DFT results

[r2SCAN] LiTiRhSi (space group #216): average electron effective mass = 0.72 m_e
[PBEsol] ordered BaS0.25Se0.75 (space group #123) (remark: doubtful): average electron effective mass = 0.40 m_e